First-principles data

crystal  symmetry  method  result
Tl3As2Br9  Cm, monoclinic  r2SCAN+rVV10  density 5.66 g/cm³
PdPt2In2  C2/c  r²SCAN  states at the Fermi level per eV per atom of its element (Pd 4d) 0.25; states at the Fermi level per eV per atom of its element (Pt 5d) 0.27; states at the Fermi level per eV per atom of its element (In 5s) 0.085; states at the Fermi level per eV per atom of its element (In 5p) 0.25